First-principles data

According to r²SCAN+D3(BJ), gold(II) fluoride (space group Cmce) (-1% uniaxial strain along [001]) has a lattice constant a of 5.974 Å, a lattice constant b of 5.909 Å, a lattice constant c of 5.149 Å, a density of 8.585 g/cm³, a mean distance to the nearest neighbour of 2.088 Å and a shortest distance from F to its first shell of neighbours of 2.088 Å. According to r²SCAN+rVV10, L12 TaRh$_3$ (+2.4% uniaxial strain along [001], other dimensions held) has a density of states within about 0.2 eV of the Fermi level of 0.504 states/eV per atom, a mean Fermi velocity of 5.404 10⁵ m/s, an energy relative to the unstrained cell of 11.26 meV/atom and a uniaxial stress, positive in tension of 10.38 GPa. According to r²SCAN, Cd$_5$S$_2$SeTe$_2$ (space group R3m) has a volume of 29.8 Å³ per atom. According to GGA-PBEsol, NaCaAt$_3$ (space group P6$_3$/mmc) (at 2 GPa) has a volume of 40.3 Å³ per atom.